Task: estimate the DFT-r2SCAN result for Co on Si's site in 4H-SiC (P63mc) (on the 2b site with 4 C neighbours at a mean 1.89 Å).
Answer: nearest-neighbour Co–C distance, charge state +1 1.88 Å, Δr(Co) from the lattice site, q = +1 0.02 Å, nearest-neighbour Co–C distance, charge state 0 1.91 Å, Δr(Co) from the lattice site, q = 0 0.03 Å, nearest-neighbour Co–C distance, charge state -2 2.00 Å and Δr(Co) from the lattice site, q = -2 0.01 Å